First-principles data

Compound; System; Functional; Remark; Energy of the non-flat (heaped or upright) geometry referenced to the flat-lying geometry [eV]
supported cluster of 4 iron atoms on bare β-Si₃N₄(0001); adsorption only, no surface reaction; HSE06+D3(BJ)//r2SCAN+rVV10; "the same calculation in r2SCAN+rVV10 missed its lab check; an atom lies within the surface; the surface is metastable, as it has a lower form"; 0.52
4-atom manganese nucleus on the clean ZrN(100) surface; adsorption only, no surface reaction; RPBE; "the same calculation in r2SCAN+rVV10 missed its lab check; the program warned about an electronic state"; 0.02
6-atom rhodium nucleus on the clean IrO₂(110) surface; adsorption only, no surface reaction; RPBE; "the same calculation in r2SCAN+rVV10 missed its lab check; the program warned about an electronic state; the thin slab distorts"; -0.62
a 5-atom Re cluster on Ag(111); unreacted with the surface; r2SCAN+rVV10; "this method missed its lab check; rests on an intact structure that is metastable against reacting with the surface; the flat form isn't level"; -1.21